| Crystal | Symmetry | System | Method | Hole mass m_h along the lowest-mass direction with the HSE06 hybrid functional [m₀] | HSE06 hole effective mass along the heaviest direction [m₀] | Assured hole DOS mass m_dh calculated with the HSE06 hybrid functional [m₀] | Valence-band N_v*K* at the HSE06 level | Assured HSE06 complexity factor for holes | min[E_VB1(k) − E_VB2(k)] for the top two valence bands near the VBM (HSE06) [eV] |
|---|---|---|---|---|---|---|---|---|---|
| zinc orthostannate | P4122 | carriers: holes | HSE | 3.61 | 5.19 | 8.87 | 7.9 | 3.9 | 0.00 |
| hafnium silicate | I41/amd | carriers: holes | HSE | 1.79 | 5.98 | 3.36 | 1.7 | 1.7 | 0.15 |
| AlN | F-43m | carriers: holes | HSE | 1.39 | 1.39 | 5.14 | 11.5 | 7.1 | 0.00 |
| LuBi3O6 | R-3 | carriers: holes | HSE | 2.65 | 6.81 | 2.33 | 3.1 | 1.0 | 0.09 |
| SnPtSe | P213 | carriers: holes | HSE | 0.30 | 0.30 | 1.10 | 7.0 | 7.0 | 0.37 |
| ZnAlAsS | R3m | carriers: holes | HSE | 0.31 | 2.68 | 0.54 | 1.3 | 1.3 | 0.18 |
| TiHf3Ba4O12 | P4/mmm | carriers: holes | HSE | 2.36 | 3.96 | 3.86 | 3.9 | 2.2 | 0.00 |